First-principles data

| Compound | System | Method | Remark | Result |
|---|---|---|---|---|
| hafnon (HfSiO₄) | complex of the H interstitial and N incorporated on the O sublattice, charge +2, C1 symmetry, atom: the defect's N, with 1 H, 1 O, 1 Si and 1 Hf as neighbours | r2SCAN | - | on-site force constant (stiffest axis, with all other atoms held) 48.8 eV/Å²; on-site force constant (middle axis, with all other atoms held) 31.3 eV/Å²; on-site force constant (softest axis, with all other atoms held) 20.4 eV/Å² |
| InGaZnO₄ with an amorphous structure | Zn atom (bonded to 5 O; 3.69 Å from the defect) at an O vacancy holding two H (charge +2; as one H on metal and a hydroxyl; the missing O was bonded to 3 In and 1 Zn; nearest metals In at 2.0 Å, In at 2.3 Å, In at 2.4 Å, Zn at 2.4 Å and Zn at 3.0 Å) | r2SCAN | such values missed their lab check; a learned potential made the glass | quadrupole coupling C_Q of ⁶⁷Zn 30.7 MHz; field-gradient asymmetry η 0.65 |
| H abstraction from adsorbed SiHOC(CH₃)(CHC(CH₃)(O)), giving SiOC(CH₃)(CHC(CH₃)(O))* + H*, on Co(0001) | - | harmonic transition-state theory on rev-vdW-DF2 | this method missed its lab check on barriers | log10 of the forward rate constant in s⁻¹ (200 °C) 7.5; log10 of the forward rate constant in s⁻¹ (300 °C) 8.5; log10 of the forward rate constant in s⁻¹ (400 °C) 9.2; log10 of the backward rate constant in s⁻¹ (300 °C, per site at unit coverages) 8.4 |
| gaseous Ga(NHMe)3 | name: tris(methylamido)gallium | B2GP-PLYP-D3(BJ)//ωB97X-D3(BJ) | - | vertical ionization energy 8.08 eV |